PET-MAD-S 1.6 (machine-learned potential) predicts that Cs5H3F2 (space group #12) has a formation energy of -1.29 eV/atom.